Relaxed structures from a DFT study of Mg on Al's site next to Si on Al's site in Al2O3 (C2/m)

They can include metastable forms and reference structures, such as a clean host or a free molecule. Learned potentials proposed many of the starting structures, and made any amorphous part.

A periodic cell (Al74MgO114Si, charge +1, net moment 1 μB), relaxed in HSE06:
190
Lattice="1.3653 11.6324 -5.4461 -10.4372 5.8162 -5.4461 3.1706 7.2702 10.8922" pbc="T T T"
Al -8.38 17.45 -9.276
O -8.021 11.638 -7.584
O -8.009 14.544 -7.58
O -8.005 17.45 -7.572
Al -5.199 13.082 -7.055
Al -5.2 15.993 -7.053
O -4.283 11.618 -6.762
O -4.271 14.536 -6.776
Al -8.343 10.211 -6.455
Al -2.427 14.535 -6.45
Al -8.32 13.097 -6.449
Al -8.322 15.988 -6.44
O -6.527 10.151 -5.802
O -0.581 11.625 -5.801
O -6.498 13.081 -5.812
O -6.501 15.99 -5.808
O -6.502 18.915 -5.825
O -2.575 10.176 -5.078
O -8.474 11.632 -5.091
O -2.609 13.06 -5.086
O -8.495 14.526 -5.075
O -2.655 16.012 -5.12
O -8.536 8.707 -4.954
Al -0.735 10.178 -4.464
Al -6.644 11.633 -4.45
Al -0.797 13.087 -4.462
Al -6.648 20.357 -4.458
Al -6.644 5.811 -4.445
Al -6.633 8.722 -4.428
Al -6.663 14.535 -4.446
Al -6.66 17.442 -4.445
O -4.805 8.726 -4.122
O 1.113 10.195 -4.133
O -4.818 11.627 -4.123
O -4.831 14.531 -4.115
O -4.833 17.454 -4.119
Al -3.899 15.989 -3.856
Al -3.871 7.268 -3.833
Al -3.868 10.181 -3.84
Al -3.884 13.085 -3.832
O -6.971 4.363 -3.316
O -6.957 7.268 -3.312
O -1.049 8.727 -3.329
O -6.969 10.182 -3.31
O -1.012 11.627 -3.327
O -6.98 13.079 -3.312
O -1.099 14.424 -3.271
O -6.978 15.991 -3.314
O -6.979 18.909 -3.327
O -6.971 21.806 -3.326
O -3.457 4.361 -2.134
O -3.496 7.279 -2.123
O -3.472 10.19 -2.135
O -3.486 13.087 -2.126
O -3.452 16.013 -2.146
O -3.444 18.881 -2.14
Al -0.673 5.831 -1.61
Al -6.556 7.271 -1.608
Al -0.645 8.734 -1.631
Al -6.555 10.188 -1.607
Al -0.65 11.638 -1.615
Al -6.558 13.093 -1.609
Al -0.675 14.515 -1.607
Al -6.57 15.996 -1.61
Al -6.573 18.903 -1.619
Al -6.559 21.801 -1.619
O 0.283 15.985 -1.352
Al -0.627 17.461 -1.437
O 0.245 4.363 -1.279
O -5.635 5.819 -1.325
O 0.279 7.279 -1.314
O -5.63 8.731 -1.316
O 0.283 10.184 -1.323
O -5.627 11.639 -1.316
O 0.299 13.085 -1.308
O -5.623 14.549 -1.324
O -5.632 17.451 -1.33
O -5.616 20.346 -1.34
Al -3.79 5.804 -0.986
Al -3.795 8.742 -1.014
Al -3.785 11.641 -0.996
Al 2.114 13.055 -0.972
Al -3.783 14.543 -0.998
Al -3.803 17.444 -0.989
Al -3.777 20.351 -0.998
O -1.97 2.788 -0.417
O -1.959 5.915 -0.382
O -1.948 8.752 -0.391
O -7.865 10.171 -0.38
O -1.948 11.643 -0.371
O -7.851 13.089 -0.359
O -1.956 14.549 -0.352
O -1.974 17.442 -0.325
O 1.951 14.548 0.324
O -3.943 7.273 0.394
O -3.939 10.183 0.36
O 1.956 11.632 0.369
O -3.94 13.087 0.366
O -3.954 15.993 0.37
O -3.949 18.901 0.358
O -3.939 21.807 0.357
Mg -2.097 4.298 0.942
Al -2.105 7.355 0.89
Al -2.108 10.209 0.987
Al -8.01 11.636 1.004
Al -2.114 13.095 0.999
Al -2.13 15.988 1.02
Al -2.131 18.904 1.018
O -0.29 7.213 1.348
O -6.18 8.728 1.319
O -0.268 10.174 1.314
O -6.174 11.625 1.319
O -0.27 13.09 1.321
O -6.169 14.536 1.331
O -0.273 16 1.309
O -6.172 17.447 1.327
O -0.284 18.887 1.314
O -6.169 20.366 1.311
O -0.186 1.544 1.358
O -0.119 4.275 1.4
Si 0.694 2.898 1.642
Al 0.732 5.803 1.633
Al -5.26 7.271 1.608
Al 0.648 8.713 1.617
Al -5.232 10.176 1.605
Al 0.66 11.631 1.615
Al -5.236 13.079 1.603
Al 0.665 14.543 1.603
Al -5.244 15.992 1.628
Al 0.665 17.449 1.634
Al -5.247 18.908 1.599
Al -5.231 21.817 1.603
O -2.395 8.743 2.105
O -2.42 11.643 2.129
O -2.438 14.543 2.144
O -2.453 17.442 2.147
O -2.434 20.356 2.129
O -2.385 5.95 2.228
O 1.081 2.891 3.234
O 1.071 5.824 3.342
O 1.056 8.722 3.318
O -4.824 10.165 3.309
O 1.059 11.634 3.319
O -4.828 13.069 3.309
O 1.06 14.544 3.311
O 1.063 17.446 3.33
O 1.025 20.336 3.307
O -4.884 15.995 3.359
Al -2.03 8.735 3.82
Al -2.025 11.637 3.837
Al -2.032 14.542 3.849
Al -2.046 17.438 3.851
O -1.075 7.288 4.145
O -1.092 10.181 4.122
O -6.986 11.622 4.114
O -1.095 13.091 4.131
O -6.982 14.522 4.144
O -1.096 15.994 4.131
Al -5.146 11.614 4.444
Al -5.154 14.497 4.438
Al 0.757 4.383 4.473
Al 0.769 7.29 4.471
Al 0.748 10.184 4.456
Al 0.748 13.089 4.451
Al 0.749 15.992 4.457
Al 0.734 18.9 4.456
O -3.318 8.714 5.073
O 2.578 10.176 5.081
O -3.321 11.634 5.08
O 2.581 13.088 5.077
O -3.345 14.56 5.086
O 2.588 15.991 5.074
O 0.585 5.815 5.819
O 0.592 8.723 5.818
O 0.594 11.632 5.813
O -5.305 13.087 5.807
O 0.593 14.542 5.812
Al 2.426 8.727 6.448
Al -3.477 10.18 6.441
Al 2.422 11.633 6.442
Al 2.427 14.541 6.432
O -1.642 10.179 6.762
O -1.638 13.086 6.766
Al -0.718 8.718 7.05
Al -0.701 11.63 7.057
O 2.11 7.269 7.579
O 2.125 10.177 7.575
O 2.121 13.091 7.572
Al 2.507 7.259 9.286
Al 2.508 10.157 9.281

A periodic cell (Al74MgO114Si), relaxed in HSE06:
190
Lattice="1.3653 11.6324 -5.4461 -10.4372 5.8162 -5.4461 3.1706 7.2702 10.8922" pbc="T T T"
Al -8.404 14.546 -9.286
Al -8.383 17.45 -9.274
O -8.012 11.638 -7.582
O -8 14.546 -7.58
O -8.004 17.448 -7.571
Al -5.204 13.077 -7.064
Al -5.192 15.991 -7.056
O -4.286 11.614 -6.763
O -4.274 14.527 -6.788
Al -8.344 10.215 -6.453
Al -8.322 13.098 -6.446
Al -2.427 14.548 -6.441
Al -8.318 15.987 -6.437
O -6.527 10.148 -5.807
O -0.584 11.625 -5.8
O -6.497 13.078 -5.814
O -6.491 15.996 -5.81
O -6.497 18.913 -5.826
O -2.674 15.988 -5.15
O -2.579 10.175 -5.075
O -8.476 11.629 -5.088
O -2.613 13.053 -5.083
O -8.478 14.541 -5.081
O -8.533 8.698 -4.957
Al -0.739 10.179 -4.458
Al -6.65 11.633 -4.451
Al -0.802 13.1 -4.459
Al -6.641 20.357 -4.46
Al -6.644 5.808 -4.449
Al -6.633 8.721 -4.431
Al -6.653 14.539 -4.448
Al -6.645 17.444 -4.445
O -4.807 8.725 -4.13
O 1.111 10.195 -4.132
O -4.822 11.624 -4.122
O -4.826 14.534 -4.116
O -4.819 17.456 -4.119
Al -3.879 15.992 -3.853
Al -3.873 7.268 -3.837
Al -3.871 10.179 -3.834
Al -3.888 13.084 -3.829
O -6.969 4.36 -3.32
O -6.954 7.266 -3.315
O -1.048 8.728 -3.32
O -6.968 10.179 -3.313
O -1.01 11.628 -3.326
O -6.978 13.081 -3.315
O -1.113 14.413 -3.258
O -6.969 15.994 -3.313
O -6.973 18.909 -3.326
O -6.969 21.807 -3.325
O -9.353 8.704 -2.212
O -3.456 4.359 -2.146
O -3.492 7.278 -2.137
O -3.475 10.182 -2.13
O -3.5 13.078 -2.123
O -3.491 15.991 -2.133
O -3.493 18.905 -2.125
Al -0.674 2.897 -1.598
Al -0.676 5.834 -1.608
Al -6.548 7.27 -1.609
Al -0.659 8.729 -1.609
Al -6.56 10.183 -1.608
Al -0.649 11.638 -1.612
Al -6.57 13.087 -1.608
Al -0.67 14.524 -1.6
Al -6.565 15.995 -1.607
Al -0.66 17.464 -1.599
Al -6.565 18.905 -1.618
Al -6.566 21.809 -1.617
O 0.251 4.367 -1.286
O -5.63 5.817 -1.338
O 0.287 7.279 -1.331
O -5.629 8.732 -1.323
O 0.284 10.181 -1.322
O -5.636 11.635 -1.315
O 0.301 13.084 -1.304
O -5.638 14.539 -1.313
O 0.279 15.988 -1.342
O -5.635 17.451 -1.319
O -5.631 20.358 -1.326
Al -3.779 5.806 -0.987
Al -3.783 8.72 -0.993
Al -3.789 11.631 -0.991
Al 2.117 13.057 -0.971
Al -3.793 14.538 -0.998
Al -3.79 17.445 -1.002
Al -3.788 20.352 -0.999
O -1.973 2.798 -0.4
O -1.964 5.907 -0.402
O -1.951 8.747 -0.369
O -7.87 10.169 -0.38
O -1.948 11.643 -0.373
O -7.86 13.087 -0.356
O -1.96 14.54 -0.353
O -1.96 17.442 -0.355
O 1.954 14.544 0.327
O -3.958 7.295 0.359
O -3.944 10.19 0.363
O 1.963 11.633 0.371
O -3.946 13.083 0.369
O -3.953 15.991 0.374
O -3.947 18.902 0.363
O -3.943 21.812 0.359
Mg -2.132 4.354 1.015
Al -2.117 7.262 0.997
Al -2.106 10.181 0.987
Al -8.018 11.637 1.001
Al -2.115 13.089 0.995
Al -2.121 15.992 0.995
Al -2.122 18.895 0.993
O -0.251 7.25 1.324
O -6.176 8.724 1.318
O -0.262 10.179 1.318
O -6.18 11.626 1.32
O -0.268 13.09 1.323
O -6.172 14.538 1.336
O -0.273 15.993 1.318
O -6.17 17.448 1.333
O -0.286 18.896 1.326
O -6.168 20.365 1.314
O -0.185 1.543 1.361
O -0.112 4.269 1.391
Si 0.695 2.899 1.641
Al 0.703 5.816 1.63
Al -5.232 7.269 1.611
Al 0.662 8.719 1.613
Al -5.236 10.174 1.605
Al 0.664 11.633 1.615
Al -5.241 13.079 1.603
Al 0.668 14.542 1.604
Al -5.24 15.993 1.629
Al 0.653 17.45 1.621
Al -5.241 18.908 1.601
O -2.409 8.745 2.123
O -2.417 11.636 2.125
O -2.437 14.541 2.137
O -2.445 17.439 2.135
O -2.436 20.35 2.122
O -2.456 5.926 2.186
O 1.07 5.823 3.338
O 1.065 8.729 3.321
O -4.839 10.173 3.311
O 1.063 11.636 3.32
O -4.836 13.073 3.31
O 1.063 14.544 3.312
O 1.057 17.447 3.324
O 1.029 20.341 3.313
O -4.881 15.996 3.36
Al -2.023 8.722 3.829
Al -2.024 11.63 3.832
Al -2.033 14.538 3.841
Al -2.048 17.435 3.841
O -1.088 10.179 4.127
O -6.993 11.629 4.118
O -1.094 13.088 4.127
O -6.987 14.529 4.147
O -1.098 15.991 4.129
O -1.078 7.281 4.158
Al -5.151 11.616 4.445
Al -5.158 14.502 4.44
Al 0.737 4.389 4.471
Al 0.749 7.287 4.465
Al 0.75 10.183 4.456
Al 0.751 13.089 4.452
Al 0.747 15.995 4.455
Al 0.731 18.903 4.456
O -3.323 8.722 5.073
O 2.58 10.179 5.086
O -3.323 11.635 5.074
O 2.582 13.09 5.077
O -3.344 14.557 5.081
O 2.582 15.997 5.078
O 0.588 5.813 5.825
O 0.593 8.728 5.823
O 0.595 11.634 5.812
O -5.308 13.087 5.808
O 0.593 14.542 5.81
Al 2.423 8.729 6.449
Al -3.48 10.173 6.438
Al 2.425 11.634 6.445
Al 2.427 14.543 6.439
O -1.644 10.179 6.759
O -1.638 13.085 6.755
Al -0.717 8.721 7.055
Al -0.703 11.63 7.052
O 2.109 7.272 7.582
O 2.125 10.179 7.581
O 2.123 13.091 7.57
Al 2.503 7.267 9.288

A periodic cell (Al74MgO114Si, charge -2), relaxed in HSE06:
190
Lattice="1.3653 11.6324 -5.4461 -10.4372 5.8162 -5.4461 3.1706 7.2702 10.8922" pbc="T T T"
Al -8.416 14.646 -9.278
Al -8.3 17.706 -9.243
O -8.014 11.644 -7.585
O -8.008 14.544 -7.57
O -8.022 17.403 -7.494
Al -5.197 13.081 -7.068
Al -5.206 15.997 -7.057
O -4.266 11.625 -6.79
O -4.278 14.537 -6.799
Al -8.319 10.179 -6.458
Al -2.431 14.561 -6.462
Al -8.322 13.087 -6.439
Al -8.336 15.98 -6.422
O -6.454 10.214 -5.827
O -0.631 11.598 -5.835
O -6.482 13.093 -5.816
O -6.485 15.982 -5.79
O -6.487 18.905 -5.803
O -8.402 8.79 -5.209
O -2.664 16.001 -5.165
O -2.584 10.162 -5.097
O -8.458 11.641 -5.094
O -2.649 13.056 -5.11
O -8.481 14.53 -5.073
Al -6.634 5.816 -4.476
Al -6.644 8.73 -4.48
Al -6.639 11.627 -4.468
Al -6.642 14.541 -4.45
Al -0.706 10.224 -4.45
Al -0.902 13.11 -4.432
Al -6.643 17.444 -4.442
Al -6.655 20.358 -4.444
O -4.794 8.75 -4.158
O 1.137 10.318 -4.104
O -4.809 11.63 -4.115
O 0.827 13.141 -4.124
O -4.812 14.543 -4.111
O -4.809 17.449 -4.107
Al -3.846 15.993 -3.855
Al -3.905 7.274 -3.843
Al -3.853 10.186 -3.836
Al -3.886 13.089 -3.821
Si -9.619 8.397 -3.716
O -6.949 4.364 -3.326
O -6.798 7.269 -3.341
O -1.04 8.748 -3.324
O -6.972 10.178 -3.321
O -1.175 11.599 -3.306
O -6.956 13.082 -3.317
O -6.962 15.989 -3.306
O -6.951 18.902 -3.307
O -6.957 21.816 -3.303
O -1.28 14.444 -3.236
O -3.471 4.371 -2.165
O -3.514 7.277 -2.14
O -3.498 10.168 -2.118
O -3.53 13.068 -2.109
O -3.504 16.001 -2.128
O -3.495 18.914 -2.122
Al -0.67 2.903 -1.571
Al -0.667 5.836 -1.612
Al -6.558 7.271 -1.617
Al -0.667 8.731 -1.613
Al -6.592 10.176 -1.609
Al -0.672 11.633 -1.631
Al -6.57 13.082 -1.608
Al -0.681 14.526 -1.622
Al -6.56 15.993 -1.608
Al -0.676 17.466 -1.61
Al -6.559 18.907 -1.606
Al -6.556 21.819 -1.602
O 0.255 4.378 -1.317
O -5.641 5.816 -1.323
O 0.282 7.287 -1.33
O -5.648 8.736 -1.302
O 0.257 10.18 -1.304
O -5.651 11.623 -1.308
O 0.261 13.076 -1.288
O -5.638 14.536 -1.311
O 0.231 16.001 -1.31
O -5.635 17.45 -1.311
O -5.629 20.361 -1.315
Al -3.785 5.798 -0.985
Al -3.803 8.712 -0.989
Al -3.804 11.619 -0.986
Al 2.109 13.064 -0.967
Al -3.791 14.538 -1.003
Al -3.793 17.451 -1.003
Al -3.791 20.369 -0.988
O -2.022 2.824 -0.44
O -1.961 5.901 -0.413
O -1.957 8.731 -0.369
O -1.962 11.627 -0.368
O -7.861 13.086 -0.355
O -1.97 14.533 -0.357
O -1.972 17.454 -0.363
O -7.867 10.186 -0.34
O -3.959 7.29 0.363
O -3.949 10.179 0.376
O 1.962 11.626 0.411
O -3.951 13.078 0.372
O 1.952 14.538 0.426
O -3.952 15.995 0.356
O -3.952 18.911 0.367
O -3.942 21.815 0.367
Mg -2.047 4.303 1.016
Al -2.102 7.23 0.989
Al -2.104 10.162 0.982
Al -8.015 11.635 1.012
Al -2.117 13.073 0.985
Al -2.124 15.983 0.985
Al -2.125 18.897 0.987
O -0.234 7.161 1.329
O -6.178 8.728 1.335
O -0.261 10.135 1.329
O -6.176 11.638 1.326
O -0.278 13.063 1.338
O -6.178 14.549 1.31
O -0.284 15.977 1.321
O -6.172 17.481 1.31
O -0.286 18.89 1.309
O -6.161 20.421 1.319
O 0.001 4.084 1.416
Al 0.719 5.669 1.63
Al -5.238 7.27 1.612
Al 0.655 8.653 1.61
Al -5.244 10.182 1.614
Al 0.656 11.602 1.622
Al -5.244 13.097 1.607
Al 0.647 14.522 1.632
Al -5.251 16.013 1.587
Al 0.639 17.436 1.613
Al -5.249 18.95 1.606
O -2.397 8.72 2.119
O -2.412 11.615 2.123
O -2.42 14.528 2.12
O -2.424 17.44 2.119
O -2.424 20.351 2.116
O -2.453 5.896 2.17
O 1.066 8.712 3.317
O -4.842 10.184 3.318
O 1.069 11.625 3.324
O -4.819 13.093 3.294
O 1.063 14.537 3.332
O -4.816 16.006 3.265
O 1.048 17.433 3.307
O 1.022 20.342 3.294
O 0.985 2.953 3.436
O 1.065 5.813 3.35
Al -2.021 8.718 3.827
Al -2.012 11.621 3.826
Al -2.009 14.529 3.818
Al -2.017 17.439 3.823
O -1.076 10.168 4.119
O -6.989 11.636 4.12
O -1.074 13.074 4.106
O -6.973 14.541 4.132
O -1.083 15.984 4.102
O -1.083 7.277 4.154
Al -5.126 14.56 4.445
Al 0.739 18.895 4.436
Al 0.705 4.385 4.501
Al 0.751 7.269 4.455
Al 0.761 10.171 4.451
Al -5.145 11.652 4.453
Al 0.758 13.085 4.461
Al 0.75 15.999 4.469
O -3.288 14.532 5.049
O -3.322 8.721 5.067
O 2.583 10.177 5.083
O -3.295 11.607 5.063
O 2.584 13.094 5.08
O 2.59 15.998 5.083
O 0.581 5.818 5.835
O 0.596 8.726 5.82
O 0.606 11.627 5.81
O -5.258 13.045 5.751
O 0.591 14.543 5.821
Al -3.481 10.182 6.432
Al 2.432 14.567 6.441
Al 2.421 8.729 6.461
Al 2.427 11.641 6.454
O -1.638 10.171 6.744
O -1.617 13.069 6.717
Al -0.719 8.713 7.043
Al -0.702 11.623 7.037
O 2.118 7.276 7.594
O 2.134 10.186 7.588
O 2.13 13.109 7.566
Al 2.509 7.281 9.315

A periodic cell (Al74MgO114Si, charge +1, net moment 1 μB), relaxed in DD-r2SCAN (33.2% exact exchange):
190
Lattice="1.3586 11.5454 -5.41 -10.3475 5.7727 -5.41 3.1359 7.2159 10.82" pbc="T T T"
Al -8.303 17.318 -9.214
O -7.945 11.549 -7.533
O -7.933 14.435 -7.53
O -7.929 17.319 -7.522
Al -5.154 12.985 -7.007
Al -5.154 15.874 -7.006
O -4.241 11.531 -6.718
O -4.229 14.427 -6.733
Al -8.268 10.133 -6.41
Al -8.246 12.998 -6.405
Al -2.402 14.426 -6.406
Al -8.247 15.868 -6.397
O -6.468 10.074 -5.76
O -0.569 11.538 -5.76
O -6.439 12.982 -5.771
O -6.441 15.871 -5.768
O -6.443 18.773 -5.784
O -8.402 11.545 -5.058
O -2.583 12.962 -5.054
O -2.628 15.892 -5.085
O -2.551 10.1 -5.045
O -8.422 14.418 -5.044
O -8.466 8.643 -4.923
Al -6.588 5.767 -4.415
Al -6.576 8.657 -4.398
Al -0.727 10.1 -4.435
Al -6.588 11.546 -4.421
Al -0.785 12.987 -4.432
Al -6.606 14.426 -4.417
Al -6.603 17.311 -4.416
Al -6.591 20.204 -4.428
O -4.763 8.66 -4.092
O 1.105 10.117 -4.104
O -4.776 11.539 -4.093
O -4.789 14.421 -4.086
O -4.79 17.324 -4.09
Al -3.832 7.213 -3.805
Al -3.83 10.104 -3.814
Al -3.846 12.987 -3.806
Al -3.862 15.868 -3.829
O -6.916 4.33 -3.293
O -6.903 7.214 -3.289
O -1.043 8.661 -3.306
O -6.914 10.105 -3.286
O -1.006 11.539 -3.304
O -6.926 12.98 -3.289
O -1.089 14.317 -3.25
O -6.922 15.871 -3.292
O -6.923 18.767 -3.304
O -6.916 21.644 -3.303
O -3.422 4.328 -2.119
O -3.46 7.224 -2.107
O -3.438 10.114 -2.12
O -3.451 12.99 -2.112
O -3.416 15.894 -2.132
O -3.408 18.74 -2.126
Al -0.668 5.786 -1.599
Al -6.504 7.216 -1.597
Al -0.64 8.668 -1.622
Al -6.502 10.111 -1.596
Al -0.646 11.551 -1.603
Al -6.506 12.995 -1.598
Al -0.671 14.407 -1.596
Al -6.518 15.876 -1.599
Al -6.521 18.761 -1.608
Al -6.507 21.638 -1.608
Al -0.613 17.328 -1.406
O 0.246 4.329 -1.271
O -5.586 5.775 -1.317
O 0.278 7.224 -1.308
O -5.581 8.665 -1.308
O 0.284 10.108 -1.316
O -5.578 11.552 -1.308
O 0.298 12.986 -1.302
O -5.576 14.44 -1.317
O 0.286 15.862 -1.343
O -5.584 17.32 -1.323
O -5.569 20.194 -1.332
Al -3.757 5.76 -0.977
Al -3.762 8.676 -1.006
Al -3.752 11.555 -0.988
Al 2.099 12.957 -0.966
Al -3.75 14.436 -0.992
Al -3.771 17.314 -0.983
Al -3.744 20.196 -0.992
O -1.951 2.765 -0.414
O -1.939 5.869 -0.373
O -1.93 8.688 -0.388
O -7.799 10.094 -0.375
O -1.93 11.556 -0.366
O -7.785 12.99 -0.354
O -1.938 14.44 -0.347
O -1.957 17.311 -0.318
O 1.934 14.439 0.321
O -3.908 7.218 0.393
O -3.908 10.107 0.356
O 1.939 11.544 0.364
O -3.91 12.99 0.362
O -3.923 15.873 0.366
O -3.918 18.76 0.355
O -3.908 21.643 0.353
Mg -2.079 4.258 0.927
Al -2.083 7.307 0.877
Al -2.093 10.134 0.982
Al -7.947 11.549 0.997
Al -2.098 12.997 0.992
Al -2.116 15.868 1.016
Al -2.117 18.763 1.014
O -0.188 1.532 1.35
O -0.291 7.163 1.347
O -6.132 8.664 1.312
O -0.269 10.098 1.307
O -6.126 11.538 1.313
O -0.27 12.992 1.315
O -6.121 14.427 1.325
O -0.272 15.882 1.304
O -6.124 17.316 1.321
O -0.284 18.744 1.308
O -6.121 20.213 1.305
O -0.123 4.247 1.394
Si 0.685 2.878 1.63
Al 0.726 5.765 1.622
Al -5.217 7.218 1.599
Al 0.644 8.647 1.605
Al -5.187 10.1 1.595
Al 0.656 11.544 1.604
Al -5.192 12.981 1.593
Al 0.662 14.435 1.593
Al -5.199 15.872 1.618
Al 0.664 17.318 1.627
Al -5.202 18.766 1.589
Al -5.186 21.652 1.592
O -2.383 8.676 2.091
O -2.406 11.556 2.116
O -2.424 14.434 2.131
O -2.44 17.311 2.135
O -2.42 20.204 2.117
O -2.372 5.892 2.221
O 1.072 2.87 3.211
O 1.065 5.779 3.319
O 1.051 8.658 3.295
O -4.782 10.089 3.287
O 1.052 11.547 3.297
O -4.787 12.971 3.287
O 1.053 14.435 3.289
O -4.842 15.874 3.337
O 1.058 17.315 3.31
O 1.019 20.183 3.285
Al -2.02 8.669 3.795
Al -2.015 11.549 3.813
Al -2.021 14.432 3.825
Al -2.035 17.308 3.827
O -1.067 7.234 4.113
O -1.085 10.105 4.093
O -6.931 11.534 4.086
O -1.089 12.993 4.103
O -6.928 14.412 4.114
O -1.089 15.874 4.103
Al 0.751 4.348 4.443
Al 0.761 7.236 4.44
Al 0.739 10.108 4.426
Al -5.107 11.527 4.415
Al 0.739 12.991 4.423
Al -5.115 14.388 4.409
Al 0.741 15.872 4.429
Al 0.726 18.759 4.428
O -3.293 8.648 5.043
O 2.554 10.1 5.05
O -3.297 11.547 5.049
O 2.556 12.989 5.046
O 2.563 15.871 5.043
O -3.32 14.451 5.055
O 0.573 5.771 5.778
O 0.581 8.657 5.777
O 0.583 11.545 5.773
O -5.269 12.989 5.767
O 0.582 14.432 5.772
Al 2.4 8.661 6.404
Al -3.455 10.103 6.398
Al 2.396 11.545 6.399
Al 2.401 14.431 6.39
O -1.635 10.103 6.72
O -1.63 12.988 6.724
Al -0.715 8.652 7.003
Al -0.698 11.543 7.011
O 2.081 7.214 7.529
O 2.096 10.1 7.524
O 2.093 12.992 7.523
Al 2.476 7.204 9.224
Al 2.478 10.08 9.218

A periodic cell (Al74MgO114Si), relaxed in DD-r2SCAN (33.2% exact exchange):
190
Lattice="1.3586 11.5454 -5.41 -10.3475 5.7727 -5.41 3.1359 7.2159 10.82" pbc="T T T"
Al -8.324 14.436 -9.223
Al -8.305 17.318 -9.212
O -7.935 11.551 -7.532
O -7.924 14.437 -7.53
O -7.929 17.319 -7.522
Al -5.157 12.979 -7.016
Al -5.145 15.871 -7.009
O -4.243 11.528 -6.72
O -4.232 14.419 -6.744
Al -8.268 10.138 -6.409
Al -8.247 13 -6.402
Al -2.399 14.439 -6.396
Al -8.243 15.868 -6.394
O -6.467 10.072 -5.766
O -0.572 11.539 -5.759
O -6.437 12.981 -5.772
O -6.431 15.877 -5.77
O -6.437 18.772 -5.786
O -8.403 11.543 -5.056
O -2.587 12.955 -5.052
O -2.646 15.869 -5.117
O -2.554 10.099 -5.044
O -8.405 14.432 -5.049
O -8.461 8.633 -4.926
Al -6.587 5.765 -4.419
Al -6.576 8.656 -4.402
Al -0.73 10.102 -4.428
Al -6.593 11.546 -4.421
Al -0.789 13.002 -4.429
Al -6.594 14.431 -4.419
Al -6.587 17.313 -4.416
Al -6.584 20.205 -4.43
O -4.764 8.66 -4.1
O 1.104 10.117 -4.102
O -4.779 11.537 -4.092
O -4.782 14.426 -4.087
O -4.775 17.325 -4.09
Al -3.834 7.214 -3.811
Al -3.833 10.103 -3.808
Al -3.848 12.987 -3.804
Al -3.838 15.873 -3.826
O -6.913 4.328 -3.297
O -6.899 7.212 -3.292
O -1.041 8.663 -3.297
O -6.912 10.102 -3.29
O -1.004 11.54 -3.303
O -6.922 12.983 -3.292
O -6.913 15.875 -3.291
O -6.917 18.768 -3.303
O -6.914 21.644 -3.303
O -1.104 14.307 -3.236
O -9.273 8.639 -2.2
O -3.421 4.326 -2.132
O -3.455 7.224 -2.123
O -3.44 10.106 -2.116
O -3.464 12.98 -2.108
O -3.456 15.871 -2.118
O -3.458 18.764 -2.111
Al -0.669 2.876 -1.588
Al -0.67 5.79 -1.597
Al -6.495 7.216 -1.598
Al -0.655 8.663 -1.598
Al -6.507 10.107 -1.597
Al -0.645 11.551 -1.601
Al -6.517 12.989 -1.597
Al -0.666 14.416 -1.589
Al -6.512 15.876 -1.596
Al -0.656 17.333 -1.589
Al -6.512 18.763 -1.607
Al -6.514 21.646 -1.606
O 0.253 4.334 -1.28
O -5.58 5.773 -1.331
O 0.288 7.224 -1.323
O -5.58 8.667 -1.317
O 0.284 10.105 -1.315
O -5.587 11.548 -1.308
O 0.3 12.987 -1.298
O -5.589 14.43 -1.306
O 0.279 15.868 -1.334
O -5.587 17.32 -1.311
O -5.583 20.207 -1.319
Al -3.744 5.762 -0.979
Al -3.749 8.655 -0.986
Al -3.755 11.544 -0.984
Al 2.102 12.96 -0.965
Al -3.76 14.43 -0.99
Al -3.757 17.315 -0.994
Al -3.755 20.2 -0.991
O -1.953 2.778 -0.394
O -1.945 5.862 -0.396
O -1.933 8.681 -0.364
O -7.804 10.093 -0.376
O -1.931 11.556 -0.367
O -7.793 12.989 -0.352
O -1.942 17.312 -0.351
O -1.942 14.431 -0.348
O 1.938 14.435 0.323
O -3.926 7.241 0.355
O -3.912 10.114 0.359
O 1.946 11.546 0.366
O -3.914 12.986 0.365
O -3.921 15.871 0.37
O -3.916 18.76 0.36
O -3.912 21.649 0.355
Mg -2.114 4.323 1.007
Al -2.101 7.208 0.99
Al -2.09 10.105 0.98
Al -7.954 11.55 0.994
Al -2.099 12.991 0.989
Al -2.105 15.872 0.988
Al -2.106 18.754 0.986
O -0.251 7.198 1.317
O -6.127 8.658 1.311
O -0.262 10.103 1.311
O -6.131 11.539 1.313
O -0.267 12.992 1.316
O -6.123 14.43 1.329
O -0.272 15.873 1.311
O -6.121 17.317 1.326
O -0.284 18.755 1.319
O -6.12 20.212 1.308
O -0.187 1.53 1.352
O -0.115 4.238 1.381
Si 0.687 2.877 1.628
Al 0.696 5.773 1.618
Al -5.186 7.214 1.601
Al 0.659 8.655 1.602
Al -5.191 10.098 1.595
Al 0.661 11.546 1.604
Al -5.197 12.981 1.593
Al 0.665 14.434 1.593
Al -5.194 15.873 1.619
Al 0.651 17.32 1.61
Al -5.196 18.766 1.592
O -2.396 8.68 2.11
O -2.403 11.55 2.113
O -2.422 14.433 2.124
O -2.43 17.309 2.122
O -2.422 20.198 2.109
O -2.443 5.882 2.171
O 1.063 5.779 3.315
O 1.059 8.663 3.298
O -4.798 10.098 3.289
O 1.057 11.549 3.297
O -4.795 12.976 3.288
O 1.057 14.435 3.29
O -4.838 15.876 3.338
O 1.051 17.317 3.301
O 1.025 20.189 3.29
Al -2.013 8.657 3.804
Al -2.013 11.543 3.808
Al -2.021 14.429 3.816
Al -2.036 17.305 3.816
O -1.072 7.226 4.128
O -1.082 10.103 4.098
O -6.938 11.543 4.089
O -1.087 12.99 4.098
O -6.932 14.422 4.117
O -1.091 15.871 4.101
Al 0.73 4.355 4.44
Al 0.741 7.231 4.436
Al 0.741 10.107 4.427
Al -5.111 11.53 4.416
Al 0.743 12.991 4.423
Al -5.118 14.394 4.412
Al 0.739 15.875 4.426
Al 0.725 18.762 4.427
O -3.298 8.657 5.043
O -3.298 11.549 5.044
O 2.559 12.992 5.046
O 2.559 15.877 5.046
O 2.557 10.103 5.054
O -3.319 14.448 5.05
O 0.578 5.77 5.783
O 0.582 8.663 5.782
O 0.585 11.547 5.772
O -5.27 12.99 5.768
O 0.583 14.433 5.77
Al 2.397 8.664 6.406
Al -3.457 10.097 6.395
Al 2.4 11.546 6.402
Al 2.401 14.434 6.396
O -1.636 10.103 6.717
O -1.631 12.988 6.713
Al -0.713 8.656 7.009
Al -0.699 11.544 7.006
O 2.082 7.217 7.532
O 2.097 10.103 7.531
O 2.096 12.992 7.521
Al 2.472 7.214 9.226
